DFT results

We ran r²SCAN on Ir on Al's site in alpha-AlF3 [R-3c] (remark: this charge state isn't settled) and found that its distance from the Ir atom to its nearest neighbour, F (charge +2) is 1.88 Å, its displacement of the Ir atom from the lattice site (charge +2) is 0.01 Å, its distance from the Ir atom to its nearest neighbour, F (charge +1) is 1.95 Å, its displacement of the Ir atom from the lattice site (charge +1) is 0.01 Å, its distance from the Ir atom to its nearest neighbour, F (charge 0) is 1.99 Å and its displacement of the Ir atom from the lattice site (charge 0) is 0.01 Å.